First-principles data

compound; space group; system; method; remark; result
Sr2Ag3AlSn4; P-4m2; -; r2SCAN; -; volume 25.3 Å³/atom
PdNiGe; P4/nmm; point defect Bi_Pd, substitution level 1/8; HSEsol; -; density of states within about 0.4 eV of the Fermi level 0.294 states/eV per atom
hexagonal WSi2; P6_222; point defect Fe_W, substitution level 1/9; r2SCAN; -; substitution energy 1.19 eV
SrAg2GeSi; I4mm; -; LDA; -; density of states within about 0.2 eV of the Fermi level 0.299 states/eV per atom
Ce2SeF4; R-3m; Cl substituting for F (6-fold site), 25% Cl; PBEsol+SOC; doubtful: the moment doesn't fit the electron count, so bands are partly filled on this k-mesh; "net spin moment of the cell 1.868 μB; largest spin moment on one atom 0.930 μB; largest orbital moment on one atom, in size 1.250 μB"
ordered Mg0.75Zn0.25O; C2/m; neutral point defect V_Zn, 32-site supercell; SCAN+rVV10; -; "calculated widest gap near the Fermi level 3.125 eV; calculated gap between filled and empty levels 0.000 eV"
TiNbAu; P4/nmm; -; PBEsol; -; density of states within about 0.4 eV of the Fermi level 0.879 states/eV per atom
Cs2SnBr4I2; I4/mmm; -; HSE06; -; "lattice constant a 8.173 Å; lattice constant c 11.22 Å; density 4.246 g/cm³; mean distance to the nearest neighbour 2.990 Å; mean distance from Br to its nearest neighbour 2.634 Å"
Cu3Si(311) surface; Pm-3m; 9.7 Å slab; WC; -; work function 4.54 eV
CdO; -; slab cut parallel to the (110) plane, slab thickness of about 11 Å; LDA; doubtful; work function 5.21 eV
CrS2; R3m; neutral point defect O_i, supercell of 48 atoms, under sulfur-rich conditions; HSE06+D3(BJ); doubtful: it includes the strain energy of another functional's geometry; defect formation energy -0.62 eV
L10 VRh(110) surface; -; 21.0 Å slab; HISS; doubtful: it includes the strain energy of another functional's geometry; surface energy 2.64 J/m2
K3ReC4N4O2; P-1; neutral point defect N_C (site 1 of 2), 28-site supercell; r2SCAN+rVV10; -; net spin moment of the cell 1 μB
Hf3Zr2N4; C2/m; -; PET-OMAD-S (machine-learned potential); -; energy of formation -1.80 eV/atom
MgYAl; P-62m; -; r2SCAN; -; volume 23.7 Å³/atom
CeAgPb(10-10) surface; P6_3mc; 4.2 Å slab; LDA; -; work function 4.38 eV